{"formula": "clean (110)-oriented InP surface", "case": "reaction GaCl(g) → GaCl* (adsorption of a growth species), simulation box cross-sectional area: 1.47 nm2", "xc": "rev-vdW-DF2//r2SCAN+rVV10", "remark": "not checked against measurements", "adsorption energy (negative if bound) [eV]": -1.30}
{"formula": "amorphous Al2O3 on amorphous InGaZnO4", "case": "Al atom (bonded to 4 O at 1.75 to 1.80 Å; 3.2 Å from the defect's centre; 0.4 Å into the amorphous Al2O3 from the interface) at interstitial H (charge +1; 2.2 Å into the amorphous InGaZnO4 from the interface) in a stack", "xc": "r2SCAN ΔSCF on HSE06 geometries", "remark": "atoms' shifts narrowly missed their lab check; one small model of the interface; includes a wider rearrangement of the stack; the frozen core made Al's shifts 12% off in test molecules", "Al 2p BE shift (reference: mean peak position inside the amorphous Al₂O₃, defect absent) [eV]": 0.31}
{"formula": "ordered Hf₀.₅Zr₀.₅O₂", "sg": "Cmmm", "case": "Al_Hf", "xc": "r2SCAN with HSE06 band edges + a polaron self-interaction correction", "remark": "the host's gap may be too narrow; the carriers probably lie mostly on the host's atoms; this method missed its lab check", "ε(0/-) − Ev [eV]": 0.88, "Ec − ε(0/-) [eV]": 4.42}
{"formula": "gas-phase dissociative ionization e⁻ + Mo(iPrCp)2 → Mo(iPrCp) + iPrCp⁺ (rearranged) + 2 e⁻", "xc": "PBE0-D3(BJ)//ωB97X-D3(BJ)", "remark": "not checked against measurements", "thermochemical threshold Eth(0 K) [eV]": 12.42}